Simulation summary

compound, system, theory, remark, result
a-InGaZnO₄:H_i, 168-atom model no. 5, HSE06 + transition-state theory with r²SCAN prefactors, "a learned potential made the glass; the activation energy is too high, to judge by measurements", lg(D / cm² s⁻¹) at 100 °C for q = +1 -17.7; lg(D / cm² s⁻¹) at 200 °C for q = +1 -14.4; lg(D / cm² s⁻¹) at 300 °C for q = +1 -12.3; lg(D / cm² s⁻¹) at 400 °C for q = +1 -10.7
interstitial H in amorphous In-Ga-Zn oxide (In:Ga:Zn = 4:2:3), mean over samples, HSE06 + transition-state theory with r²SCAN prefactors, "a learned potential made the glass; the activation energy is too high, to judge by measurements", "log10 of the effective defect diffusivity in cm²/s at 100 °C, Fermi level at the conduction band minimum, including trapping at charge -1 -20.1; log10 of the effective defect diffusivity in cm²/s at 200 °C, Fermi level at the conduction band minimum, including trapping at charge -1 -16.0; log10 of the effective defect diffusivity in cm²/s at 300 °C, Fermi level at the conduction band minimum, including trapping at charge -1 -13.3; log10 of the effective defect diffusivity in cm²/s at 400 °C, Fermi level at the conduction band minimum, including trapping at charge -1 -11.4"
a-In-Zn-O (In:Zn = 2:1) containing an H_i defect, 168-atom model no. 8, r²SCAN + transition-state theory, "a learned potential made the glass; the activation energy is too high, to judge by measurements; corrected for the glass's own relaxation", lg(D / cm² s⁻¹) at 100 °C for q = +1 -17.8; lg(D / cm² s⁻¹) at 200 °C for q = +1 -14.2; lg(D / cm² s⁻¹) at 300 °C for q = +1 -11.9; lg(D / cm² s⁻¹) at 400 °C for q = +1 -10.3
interstitial H in amorphous In-Ga-Zn oxide (In:Ga:Zn = 3:1:1), mean over samples, DD-PBE0 + transition-state theory with r²SCAN prefactors, "a learned potential made the glass; the activation energy is too high, to judge by measurements", lg(D / cm² s⁻¹) at 100 °C for q = +1 -18.6; lg(D / cm² s⁻¹) at 200 °C for q = +1 -14.9; lg(D / cm² s⁻¹) at 300 °C for q = +1 -12.5; lg(D / cm² s⁻¹) at 400 °C for q = +1 -10.9
an O vacancy in amorphous In-Ga oxide (In:Ga = 1:2), 180-atom sample no. 2, r²SCAN + transition-state theory, a learned potential made the glass; not checked against measurements; corrected for the glass's own relaxation, lg(D / cm² s⁻¹) at 100 °C for q = +2 -20.1; lg(D / cm² s⁻¹) at 200 °C for q = +2 -16.1; lg(D / cm² s⁻¹) at 300 °C for q = +2 -13.5; lg(D / cm² s⁻¹) at 400 °C for q = +2 -11.7
"H_i defect in amorphous In-Ga-Zn oxide, cation ratio In:Ga:Zn = 1:3:2", 168-atom model no. 2, r²SCAN + transition-state theory, "a learned potential made the glass; the activation energy is too high, to judge by measurements", lg(D / cm² s⁻¹) at 100 °C for q = +1 -18.5; lg(D / cm² s⁻¹) at 200 °C for q = +1 -14.8; lg(D / cm² s⁻¹) at 300 °C for q = +1 -12.4; lg(D / cm² s⁻¹) at 400 °C for q = +1 -10.7
a-Ga₂O₃:H_i, 180-atom model no. 4, HSE06 + transition-state theory with r²SCAN prefactors, "a learned potential made the glass; the activation energy is too high, to judge by measurements", "log10 of the effective defect diffusivity in cm²/s at 100 °C, Fermi level at the conduction band minimum, including trapping at charge -1 -20.3; log10 of the effective defect diffusivity in cm²/s at 200 °C, Fermi level at the conduction band minimum, including trapping at charge -1 -16.3; log10 of the effective defect diffusivity in cm²/s at 300 °C, Fermi level at the conduction band minimum, including trapping at charge -1 -13.7; log10 of the effective defect diffusivity in cm²/s at 400 °C, Fermi level at the conduction band minimum, including trapping at charge -1 -11.9"
an O vacancy in amorphous In-Ga oxide (In:Ga = 3:1), mean over samples, HSE06 (relaxed in HSE06) + transition-state theory with r²SCAN prefactors, a learned potential made the glass; not checked against measurements, "log10 of the effective defect diffusivity in cm²/s at 100 °C, Fermi level at the conduction band minimum, including trapping at charge 0 -20.6; log10 of the effective defect diffusivity in cm²/s at 200 °C, Fermi level at the conduction band minimum, including trapping at charge 0 -16.5; log10 of the effective defect diffusivity in cm²/s at 300 °C, Fermi level at the conduction band minimum, including trapping at charge 0 -13.8; log10 of the effective defect diffusivity in cm²/s at 400 °C, Fermi level at the conduction band minimum, including trapping at charge 0 -12.0"
"H_i defect in amorphous In-Ga-Zn oxide, cation ratio In:Ga:Zn = 2:1:2", 161-atom model no. 1, r²SCAN + transition-state theory, "a learned potential made the glass; the activation energy is too high, to judge by measurements", lg(D / cm² s⁻¹) at 100 °C for q = +1 -16.4; lg(D / cm² s⁻¹) at 200 °C for q = +1 -13.0; lg(D / cm² s⁻¹) at 300 °C for q = +1 -10.8; lg(D / cm² s⁻¹) at 400 °C for q = +1 -9.3
"H_i defect in amorphous In-Ga-Zn oxide, cation ratio In:Ga:Zn = 1:2:1", 171-atom model no. 2, HSE06 + transition-state theory with r²SCAN prefactors, "a learned potential made the glass; the activation energy is too high, to judge by measurements", lg(D / cm² s⁻¹) at 100 °C for q = +1 -19.9; lg(D / cm² s⁻¹) at 200 °C for q = +1 -16.0; lg(D / cm² s⁻¹) at 300 °C for q = +1 -13.5; lg(D / cm² s⁻¹) at 400 °C for q = +1 -11.7
"oxygen vacancy in amorphous mixed In–Ga oxide, metal ratio In:Ga = 2:1", 180-atom model no. 4, HISS + transition-state theory with r²SCAN prefactors, a learned potential made the glass; not checked against measurements; the highest saddle's energy is only estimated, lg(D / cm² s⁻¹) at 100 °C for q = +2 -24.5; lg(D / cm² s⁻¹) at 200 °C for q = +2 -19.5; lg(D / cm² s⁻¹) at 300 °C for q = +2 -16.2; lg(D / cm² s⁻¹) at 400 °C for q = +2 -13.9
interstitial H in amorphous In-Ga-Zn oxide (In:Ga:Zn = 1:4:1), 174-atom sample no. 8, r²SCAN + transition-state theory, "a learned potential made the glass; the activation energy is too high, to judge by measurements", lg(D / cm² s⁻¹) at 100 °C for q = +1 -19.7; lg(D / cm² s⁻¹) at 200 °C for q = +1 -15.6; lg(D / cm² s⁻¹) at 300 °C for q = +1 -12.9; lg(D / cm² s⁻¹) at 400 °C for q = +1 -11.0
a-In-Ga-O (In:Ga = 1:5) containing an H_i defect, 180-atom model no. 8, DD-PBE0 + transition-state theory with r²SCAN prefactors, "a learned potential made the glass; the activation energy is too high, to judge by measurements", "log10 of the effective defect diffusivity in cm²/s at 100 °C, Fermi level at the conduction band minimum, including trapping at charge -1 -27.8; log10 of the effective defect diffusivity in cm²/s at 200 °C, Fermi level at the conduction band minimum, including trapping at charge -1 -22.0; log10 of the effective defect diffusivity in cm²/s at 300 °C, Fermi level at the conduction band minimum, including trapping at charge -1 -18.2; log10 of the effective defect diffusivity in cm²/s at 400 °C, Fermi level at the conduction band minimum, including trapping at charge -1 -15.5"
"H_i defect in amorphous In-Ga-Zn oxide, cation ratio In:Ga:Zn = 5:1:3", averaged over samples, HISS + transition-state theory with r²SCAN prefactors, "a learned potential made the glass; the activation energy is too high, to judge by measurements", "log10 of the effective defect diffusivity in cm²/s at 100 °C, Fermi level at the conduction band minimum, including trapping at charge -1 -21.2; log10 of the effective defect diffusivity in cm²/s at 200 °C, Fermi level at the conduction band minimum, including trapping at charge -1 -16.8; log10 of the effective defect diffusivity in cm²/s at 300 °C, Fermi level at the conduction band minimum, including trapping at charge -1 -14.0; log10 of the effective defect diffusivity in cm²/s at 400 °C, Fermi level at the conduction band minimum, including trapping at charge -1 -12.1"
"oxygen vacancy in amorphous mixed In–Ga oxide, metal ratio In:Ga = 1:1", averaged over samples, DD-PBE0 + transition-state theory with r²SCAN prefactors, a learned potential made the glass; not checked against measurements, lg(D / cm² s⁻¹) at 100 °C for q = +2 -20.8; lg(D / cm² s⁻¹) at 200 °C for q = +2 -16.7; lg(D / cm² s⁻¹) at 300 °C for q = +2 -14.1; lg(D / cm² s⁻¹) at 400 °C for q = +2 -12.2
an O vacancy in amorphous In-Zn oxide (In:Zn = 1:1), 162-atom sample no. 1, HSE06 + transition-state theory with r²SCAN prefactors, a learned potential made the glass; not checked against measurements; corrected for the glass's own relaxation, "log10 of the effective defect diffusivity in cm²/s at 100 °C, Fermi level at the conduction band minimum, including trapping at charge 0 -16.3; log10 of the effective defect diffusivity in cm²/s at 200 °C, Fermi level at the conduction band minimum, including trapping at charge 0 -13.2; log10 of the effective defect diffusivity in cm²/s at 300 °C, Fermi level at the conduction band minimum, including trapping at charge 0 -11.2; log10 of the effective defect diffusivity in cm²/s at 400 °C, Fermi level at the conduction band minimum, including trapping at charge 0 -9.8"
interstitial H in amorphous In2O3, 180-atom sample no. 5, HSE06 (relaxed in HSE06) + transition-state theory with r²SCAN prefactors, "a learned potential made the glass; the activation energy is too high, to judge by measurements", lg(D / cm² s⁻¹) at 100 °C for q = +1 -18.4; lg(D / cm² s⁻¹) at 200 °C for q = +1 -14.7; lg(D / cm² s⁻¹) at 300 °C for q = +1 -12.3; lg(D / cm² s⁻¹) at 400 °C for q = +1 -10.6
interstitial H in amorphous Ga-Zn oxide (Ga:Zn = 5:1), 174-atom sample no. 6, r²SCAN + transition-state theory, "a learned potential made the glass; the activation energy is too high, to judge by measurements", lg(D / cm² s⁻¹) at 100 °C for q = +1 -23.8; lg(D / cm² s⁻¹) at 200 °C for q = +1 -18.9; lg(D / cm² s⁻¹) at 300 °C for q = +1 -15.6; lg(D / cm² s⁻¹) at 400 °C for q = +1 -13.3
oxygen vacancy in 2:3:1 amorphous In-Ga-Zn oxide (In:Ga:Zn cation ratio), 174-atom model no. 8, r²SCAN + transition-state theory, a learned potential made the glass; not checked against measurements; corrected for the glass's own relaxation, lg(D / cm² s⁻¹) at 100 °C for q = +2 -17.7; lg(D / cm² s⁻¹) at 200 °C for q = +2 -14.4; lg(D / cm² s⁻¹) at 300 °C for q = +2 -12.3; lg(D / cm² s⁻¹) at 400 °C for q = +2 -10.8
oxygen vacancy in 1:1:2 amorphous In-Ga-Zn oxide (In:Ga:Zn cation ratio), 162-atom model no. 7, HISS + transition-state theory with r²SCAN prefactors, a learned potential made the glass; not checked against measurements; corrected for the glass's own relaxation, lg(D / cm² s⁻¹) at 100 °C for q = +2 -20.4; lg(D / cm² s⁻¹) at 200 °C for q = +2 -16.2; lg(D / cm² s⁻¹) at 300 °C for q = +2 -13.6; lg(D / cm² s⁻¹) at 400 °C for q = +2 -11.7
"H_i defect in amorphous In-Ga-Zn oxide, cation ratio In:Ga:Zn = 3:2:1", 174-atom model no. 8, HSE06 (relaxed in HSE06) + transition-state theory with r²SCAN prefactors, "a learned potential made the glass; the activation energy is too high, to judge by measurements", lg(D / cm² s⁻¹) at 100 °C for q = +1 -15.7; lg(D / cm² s⁻¹) at 200 °C for q = +1 -12.8; lg(D / cm² s⁻¹) at 300 °C for q = +1 -10.9; lg(D / cm² s⁻¹) at 400 °C for q = +1 -9.6
oxygen vacancy in 4:1:1 amorphous In-Ga-Zn oxide (In:Ga:Zn cation ratio), 174-atom model no. 7, HISS + transition-state theory with r²SCAN prefactors, a learned potential made the glass; not checked against measurements, lg(D / cm² s⁻¹) at 100 °C for q = +2 -24.6; lg(D / cm² s⁻¹) at 200 °C for q = +2 -19.8; lg(D / cm² s⁻¹) at 300 °C for q = +2 -16.6; lg(D / cm² s⁻¹) at 400 °C for q = +2 -14.4
a-In-Zn-O (In:Zn = 1:2) containing an H_i defect, 156-atom model no. 4, HSE06 (relaxed in HSE06) + transition-state theory with r²SCAN prefactors, "a learned potential made the glass; the activation energy is too high, to judge by measurements", lg(D / cm² s⁻¹) at 100 °C for q = +1 -16.8; lg(D / cm² s⁻¹) at 200 °C for q = +1 -13.5; lg(D / cm² s⁻¹) at 300 °C for q = +1 -11.4; lg(D / cm² s⁻¹) at 400 °C for q = +1 -10.0
oxygen vacancy in 1:1:4 amorphous In-Ga-Zn oxide (In:Ga:Zn cation ratio), 156-atom model no. 4, r²SCAN + transition-state theory, a learned potential made the glass; not checked against measurements, "log10 of the effective defect diffusivity in cm²/s at 100 °C, Fermi level at the conduction band minimum, including trapping at charge 0 -20.3; log10 of the effective defect diffusivity in cm²/s at 200 °C, Fermi level at the conduction band minimum, including trapping at charge 0 -16.2; log10 of the effective defect diffusivity in cm²/s at 300 °C, Fermi level at the conduction band minimum, including trapping at charge 0 -13.4; log10 of the effective defect diffusivity in cm²/s at 400 °C, Fermi level at the conduction band minimum, including trapping at charge 0 -11.4"